Calculated properties

PET-MAD (a learned potential, unrelaxed) predicts that Sn for Si in the film (site 4, with 6 Ti and 2 Si as neighbours) at a contact of amorphous Ti0.62Si0.38 on Si, sample 2 has a segregation energy from the bulk of 0.579 eV. r2SCAN (VASP, relaxed, spin orbit: False) predicts that In for Si in plane 3 (site 3, with 4 Si as neighbours) at a contact of amorphous Ni0.50Si0.50 on Si, sample 4 has a segregation energy from the bulk of -0.328 eV, a shift of the electron barrier of 0.311 eV and a volume added by the dopant of 6.91 Å³. PET-MAD (a learned potential, unrelaxed) gives substitutional Ga on Si site 2 (1 Ge and 3 Si neighbors) in layer 3 of the a-Ti0.33(Si,Ge)0.67/Si0.5Ge0.5 interface (sample 4) a segregation energy from the bulk of -0.136 eV. r2SCAN (VASP, relaxed, spin orbit: False) gives In for Si in plane 2 (site 1, with 4 Si as neighbours) at a contact of amorphous Ti0.33Si0.67 on Si, sample 2 a segregation energy from the bulk of -0.516 eV, a shift of the electron barrier of 0.0903 eV and a volume added by the dopant of 9.03 Å³. PET-MAD (a learned potential, unrelaxed) gives Sb for Si in plane 2 (site 1, with 4 Si as neighbours) at a contact of amorphous Y0.33Si0.67 on Si, sample 2 a segregation energy from the bulk of -0.189 eV. r2SCAN (VASP, relaxed) gives B for Si in plane 4 (site 1, with 1 Ge and 3 Si as neighbours) at a contact of amorphous Ti0.50(Si,Ge)0.50 on Si0.5Ge0.5, sample 2 a segregation energy from the bulk of -0.365 eV, a shift of the electron barrier of 0.559 eV and a volume added by the dopant of -15.3 Å³. r2SCAN (VASP, relaxed) predicts that the S-doped a-Ti0.50Si0.50/Si contact (wide-cell sample 9, dopant on Si site 1 in plane 4, with 4 Si neighbors) has a segregation energy from the bulk of -0.404 eV, a shift of the electron barrier of -0.449 eV and a volume added by the dopant of -0.956 Å³. r2SCAN (VASP, relaxed) gives the Ga-on-Si defect in atomic layer 3 (site 1, next to 4 Si atoms) of the Si/amorphous Ti0.50Si0.50 junction, sample 14 a segregation energy from the bulk of -1.26 eV, a shift of the electron barrier of 0.359 eV and a volume added by the dopant of 5.18 Å³. PET-MAD (a learned potential, unrelaxed) gives Sb for Si in plane 5 (site 4, with 4 Si as neighbours) at a contact of amorphous Ti0.50Si0.50 on Si, sample 14 a segregation energy from the bulk of -0.216 eV. r2SCAN (VASP, relaxed) gives the As-on-Si defect in atomic layer 2 (site 1, next to 4 Si atoms) of the Si/amorphous Co0.50Si0.50 junction, sample 2 a segregation energy from the bulk of -0.918 eV, a shift of the electron barrier of -0.318 eV and a volume added by the dopant of 1.99 Å³. r2SCAN (VASP, unrelaxed) gives P for Si in plane 4 (site 1, with 4 Si as neighbours) at a contact of amorphous Ti0.33Si0.67 on Si, sample 1 a segregation energy from the bulk of -0.449 eV and a shift of the electron barrier of -0.796 eV. r2SCAN (VASP, relaxed, datasets: semicore) gives sample 1 of the Ge/amorphous Ti0.50Ge0.50 junction with Ge replaced by Ga at site 7 of the film (neighbour shell of 7 Ti and 1 Ge) a segregation energy from the bulk of 0.427 eV, a shift of the electron barrier of 0.0174 eV and a volume added by the dopant of 2.55 Å³. r2SCAN (VASP, relaxed) predicts that substitutional Sb on Si site 1 (3 Ge and 1 Si neighbors) in layer 3 of the a-Ti0.50(Si,Ge)0.50/Si0.5Ge0.5 interface (sample 7) has a segregation energy from the bulk of -0.516 eV, a shift of the electron barrier of -0.862 eV and a volume added by the dopant of 8.99 Å³. r2SCAN (VASP, relaxed) predicts that the As-doped a-Ti0.50Si0.50/Si contact (wide-cell sample 6, dopant on Si site 6 in plane 4, with 4 Si neighbors) has a segregation energy from the bulk of -0.415 eV, a shift of the electron barrier of -0.384 eV and a volume added by the dopant of 1.18 Å³. r2SCAN (VASP, relaxed, force limit: 0.01) predicts that P for Si in plane 1 (site 4, with 2 Ti and 3 Ge as neighbours) at a contact of amorphous Ti0.62(Si,Ge)0.38 on Si0.5Ge0.5, sample 1 has a segregation energy from the bulk of -1.11 eV, a shift of the electron barrier of -0.175 eV and a volume added by the dopant of -1.04 Å³. r2SCAN (VASP, relaxed) gives In for Si in plane 2 (site 2, with 2 Ge and 2 Si as neighbours) at a contact of amorphous Ni0.50(Si,Ge)0.50 on Si0.5Ge0.5, sample 1 a segregation energy from the bulk of -0.454 eV, a shift of the electron barrier of 0.246 eV and a volume added by the dopant of 4.55 Å³. r2SCAN (VASP, relaxed) gives S_Ge at the a-Ti0.50(Si,Ge)0.50/Si0.5Ge0.5 interface (wide sample 5, plane 2, site 3, neighbors: 1 Ti, 3 Ge, 1 Si) a segregation energy from the bulk of -1.37 eV, a shift of the electron barrier of -0.185 eV and a volume added by the dopant of -4.07 Å³. r2SCAN (our DFT code, unrelaxed) gives the B-on-Si defect in atomic layer 5 (site 4, next to 4 Si atoms) of the Si/amorphous Ti0.50Si0.50 junction, sample 1 a segregation energy from the bulk of -0.51 eV and a shift of the electron barrier of 0.904 eV. PET-MAD (a learned potential, unrelaxed) predicts that Se for Ge in the film (site 3, with 3 Ti, 1 Ge and 2 Si as neighbours) at a contact of amorphous Ti0.50(Si,Ge)0.50 on Si0.5Ge0.5, sample 1 has a segregation energy from the bulk of -1.44 eV. PET-MAD (a learned potential, unrelaxed) predicts that S-doped a-Pt0.50Si0.50/Si contact sample 3 (dopant on Si site 1, layer 1, coordination: 2 Pt + 2 Si) has a segregation energy from the bulk of -1.37 eV. r2SCAN (VASP, unrelaxed) gives the Al-on-Si defect in atomic layer 2 (site 1, next to 4 Si atoms) of the Si/amorphous Ti0.50Si0.50 junction, sample 6 a segregation energy from the bulk of -0.953 eV and a shift of the electron barrier of 0.279 eV. r2SCAN (VASP, relaxed) gives Sb for Ge in plane 4 (site 1, with 4 Ge as neighbours) at a contact of amorphous Ti0.50Ge0.50 on Ge, sample 1 a segregation energy from the bulk of -0.292 eV, a shift of the electron barrier of -0.631 eV and a volume added by the dopant of 9.00 Å³. HSE06+SOC gives the P-on-Si defect in atomic layer 3 (site 1, next to 4 Si atoms) of the Si/amorphous Pt0.50Si0.50 junction, sample 3 a segregation energy from the bulk of -1.18 eV and a shift of the electron barrier of -0.690 eV. HSE06+SOC gives C_i in the film of the a-Ti0.50(Si,Ge)0.50/Si0.5Ge0.5 contact stack (site 3, neighbors Ti ×1 and Ge ×2, sample #4) a segregation energy from the bulk of -1.18 eV and a shift of the electron barrier of -0.0246 eV. r2SCAN (VASP, relaxed) gives S-doped a-Hf0.50Si0.50/Si contact sample 4 (dopant on Si site 3, layer 1, coordination: 1 Hf + 4 Si) a segregation energy from the bulk of -1.55 eV, a shift of the electron barrier of 0.0397 eV and a volume added by the dopant of -0.593 Å³. r2SCAN (VASP, relaxed, force limit: 0.01) gives Al for Si in plane 4 (site 1, with 4 Si as neighbours) at a contact of amorphous Mo0.33Si0.67 on Si, sample 3 a segregation energy from the bulk of 0.0484 eV, a shift of the electron barrier of 0.452 eV and a volume added by the dopant of -1.51 Å³. PET-MAD (a learned potential, unrelaxed) gives the As-on-Si defect in atomic layer 3 (site 1, next to 4 Si atoms) of the Si/amorphous Ni0.50Si0.50 junction, sample 1 a segregation energy from the bulk of -0.0936 eV. PET-MAD (a learned potential, unrelaxed) gives the B-on-Si defect in atomic layer 2 (site 2, next to 4 Si atoms) of the Si/amorphous Ni0.50Si0.50 junction, sample 1 a segregation energy from the bulk of 0.0294 eV. r2SCAN (VASP, relaxed) gives As for Ge in the film (site 1, with 3 Ti, 1 Ge and 1 Si as neighbours) at a contact of amorphous Ti0.50(Si,Ge)0.50 on Si0.5Ge0.5, sample 16 a segregation energy from the bulk of -1.42 eV, a shift of the electron barrier of 0.0024 eV and a volume added by the dopant of 0.680 Å³. r2SCAN (VASP, relaxed) gives selenium incorporated in the film on the Si site surrounded by 5 Ti and 2 Si atoms (site 14) in wide sample 6 of silicon contacted with amorphous Ti0.50Si0.50 a segregation energy from the bulk of -1.75 eV, a shift of the electron barrier of 0.0134 eV and a volume added by the dopant of 2.85 Å³. PET-MAD (a learned potential, unrelaxed) predicts that the Al_Si point defect with 5 Ti, 2 Ge and 1 Si neighbours in amorphous Ti0.50(Si,Ge)0.50 at its contact with the Si0.5Ge0.5 substrate (site 7 of sample 3) has a segregation energy from the bulk of 0.175 eV. PET-MAD (a learned potential, unrelaxed) gives the Sb-on-Si defect in atomic layer 4 (site 1, next to 4 Si atoms) of the Si/amorphous Pt0.50Si0.50 junction, sample 1 a segregation energy from the bulk of -0.0234 eV.